Calculated properties

Crystal & Space group & System & Theory & Average electron effective mass [m_0] \\
\hline
monoclinic SbSeO & C2, No. 5 & sheet, 1-layer & r2SCAN+D3(BJ) & 0.78 \\